First-principles data

Si(100)-(2×1):H with H–Si–Si–H dimers, surface Si atom (bonded to 3 Si, and to Al of the adsorbate; level with the adsorbate-free surface's top heavy atom) beside the adsorbed product of the step Si-H* + AlMe2(OiPr) → Si-AlMe(OiPr)* + CH4, adsorption density 0.85 nm⁻² by HSE06 ΔSCF on r2SCAN+rVV10 geometries (remark: its lab check passed, but had no case like this; the product may have lower forms) → Si 2p3/2 XPS peak position on a binding-energy scale zeroed at the adsorbate-free surface's vacuum level and calibrated with one measured line 103.77 eV, XPS chemical shift of Si 2p3/2 from the substrate component -0.14 eV
dried amorphous SiO2, with strained, exposed Si and 1.4 free OH per nm², Si atom (in C4H13N2Si; bonded to H and 2 N, and to O of the surface) of reacted SiH(NMe2)3 (split into C4H13N2Si (on O) and C2H6N (on Si)), coverage 0.69 per nm² by PBEsol ΔSCF on r2SCAN+rVV10 geometries (remark: its lab check passed, but had no case like this; one small patch, and a learned potential made the glass; the surface is metastable, as it has a lower form; other products may be lower) → Si 2p3/2 XPS peak position on a binding-energy scale zeroed at the adsorbate-free surface's vacuum level and calibrated with one measured line 107.00 eV, XPS chemical shift of Si 2p3/2 from the substrate component -1.57 eV